C40 TaSi2 / HSE / wavenumber of the lowest-lying optical phonon at the Brillouin zone centre (negative if imaginary): 113.1 1/cm
AsAt3 (space group R-3), at 6 GPa / PET-MAD-S 1.6+D3(BJ) (machine-learned potential) / wavenumber of the lowest-lying optical phonon at the Brillouin zone centre (negative if imaginary): 34.96 1/cm
BP (space group P-6m2, No. 187), -1% uniaxial strain parallel to [1-100] / LDA / wavenumber of the lowest-lying optical phonon at the Brillouin zone centre (negative if imaginary): 40.40 1/cm
W2Nb3 (space group R-3m, No. 166) / PET-OMAD-S (machine-learned potential) / wavenumber of the lowest-lying optical phonon at the Brillouin zone centre (negative if imaginary): 132.9 1/cm
AlZnTi4N2 (space group P-6m2, No. 187) / GGA-PBEsol / wavenumber of the lowest-lying optical phonon at the Brillouin zone centre (negative if imaginary): 96.72 1/cm / basal-plane ρe-ph at room temperature: 33.41 uOhm cm / phonon contribution to the c-axis resistivity at room temperature: 75.62 uOhm cm / e-ph coupling constant: 0.230 / conduction-electron mean free path at room temperature: 7.267 nm
Al2BeTe3Se (space group P1, No. 1), +1.5% uniaxial strain parallel to [100] / GGA-PBEsol / wavenumber of the lowest-lying optical phonon at the Brillouin zone centre (negative if imaginary): 72.80 1/cm / mean high-frequency relative permittivity: 7.973 / n∞ (orientational average): 2.824
TaCa2NO3 (space group Cmcm, No. 63), using the Sr2TaNO3 cell parameters / HSE / wavenumber of the lowest-lying optical phonon at the Brillouin zone centre (negative if imaginary): -160.5 1/cm
Ta2NbV3Mn6 (space group Cmmm), +3% biaxial strain in the (010) plane, other dimensions held / r²SCAN / wavenumber of the lowest-lying optical phonon at the Brillouin zone centre (negative if imaginary): 108.9 1/cm
ZnSc2GeN4 (space group I-4, No. 82), biaxially strained by +2.4% in the (110) plane, cell otherwise fixed / r²SCAN / wavenumber of the lowest-lying optical phonon at the Brillouin zone centre (negative if imaginary): 166.8 1/cm / mean high-frequency relative permittivity: 6.135 / n∞ (orientational average): 2.477
Al3Ga2P4As (space group Imm2, No. 44) / r²SCAN / wavenumber of the lowest-lying optical phonon at the Brillouin zone centre (negative if imaginary): 81.30 1/cm / mean high-frequency relative permittivity: 8.289 / n∞ (orientational average): 2.879
NbRuSi (space group P-6m2), +2% biaxial strain in the (10-10) plane / GGA-PBEsol / wavenumber of the lowest-lying optical phonon at the Brillouin zone centre (negative if imaginary): 124.9 1/cm
CrSi2 (space group Fddd, No. 70), +1% biaxial strain parallel to (001) / HSE / wavenumber of the lowest-lying optical phonon at the Brillouin zone centre (negative if imaginary): 188.7 1/cm
CrTiNa2S4 (space group P2/m, No. 10) / r²SCAN / wavenumber of the lowest-lying optical phonon at the Brillouin zone centre (negative if imaginary): 124.4 1/cm
Cu3Au-type Ni3Mn, -1.6% biaxial strain parallel to (001) / HSE12s / wavenumber of the lowest-lying optical phonon at the Brillouin zone centre (negative if imaginary): 160.5 1/cm
SnGaKS4 (space group I-4, No. 82) / r2SCAN+D3(BJ) / wavenumber of the lowest-lying optical phonon at the Brillouin zone centre (negative if imaginary): 73.40 1/cm / mean high-frequency relative permittivity: 4.484 / n∞ (orientational average): 2.118 / ne − no: -0.066
TaLaSr2Se6 (space group R-3, No. 148) / GGA-PBEsol / wavenumber of the lowest-lying optical phonon at the Brillouin zone centre (negative if imaginary): 32.31 1/cm
Co2RuV (space group P4/mmm, No. 123) / LDA / wavenumber of the lowest-lying optical phonon at the Brillouin zone centre (negative if imaginary): 176.8 1/cm
CdLi2SiSe4 (space group I-4, No. 82) / GGA-PBEsol / wavenumber of the lowest-lying optical phonon at the Brillouin zone centre (negative if imaginary): 52.28 1/cm
Hg2AgBS4 (space group I-4, No. 82), using the AgHg2BSe4 cell parameters / PET-OMat-S (machine-learned potential) / wavenumber of the lowest-lying optical phonon at the Brillouin zone centre (negative if imaginary): 10.49 1/cm
Mg2CdS2Se (space group R3m, No. 160) / GGA-PBEsol / wavenumber of the lowest-lying optical phonon at the Brillouin zone centre (negative if imaginary): 43.47 1/cm / mean high-frequency relative permittivity: 5.085 / n∞ (orientational average): 2.255
AlFeCo2 (space group Fm-3m, No. 225), -3% biaxial strain parallel to (001) / HSE / wavenumber of the lowest-lying optical phonon at the Brillouin zone centre (negative if imaginary): 241.3 1/cm
La4SnP (space group P4/mmm) / GGA-PBEsol / wavenumber of the lowest-lying optical phonon at the Brillouin zone centre (negative if imaginary): 63.60 1/cm / basal-plane ρe-ph at room temperature: 54.14 uOhm cm / phonon contribution to the c-axis resistivity at room temperature: 70.07 uOhm cm / e-ph coupling constant: 0.417 / conduction-electron mean free path at room temperature: 4.044 nm
Sn4GeTe5 (space group I4, No. 79), sheared by +3.38% between the [100] and [001] axes / r²SCAN / wavenumber of the lowest-lying optical phonon at the Brillouin zone centre (negative if imaginary): 34.93 1/cm
MgSe (space group P42/mnm), +2.25% shear strain between [001] and [110] / GGA-PBEsol / wavenumber of the lowest-lying optical phonon at the Brillouin zone centre (negative if imaginary): 22.62 1/cm / κl,avg (300 K): 6.045 W/(m K) / phonon thermal conductivity κph in the plane normal to c at room temperature: 5.470 W/(m K) / κL along the c axis at room temperature: 7.196 W/(m K) / isotopically pure lattice thermal conductivity κ_pure at room temperature, averaged over x, y and z: 6.227 W/(m K)